Calculated properties

RuSi (Pm3̄m, No. 221), nickel diffusion via vacancies, on Si's site, paired with a vacancy of Si by DFT (r2SCAN) → QTAIM charge of Ni in the ground-state configuration 0.19 e, μ(Ni) in the lowest-energy state 0.87 μ_B, relaxation volume in the lowest-energy state -7.0 Å3, shortest Ni–Ru interatomic distance in the most stable configuration 2.54 Å, shortest Ni–Si interatomic distance in the most stable configuration 2.85 Å
Ru₂Al₃ (I4/mmm, No. 139), nickel diffusion via vacancies, on Ru's site, paired with a vacancy of Ru by DFT (r2SCAN) → Bader charge on Ni at the saddle point -1.60 e, local magnetic moment on Ni in the transition state 0 μ_B, transition-state relaxation volume 1.2 Å3, shortest Ni-Al interatomic distance at the saddle point 2.47 Å, shortest Ni-Ru interatomic distance at the saddle point 2.96 Å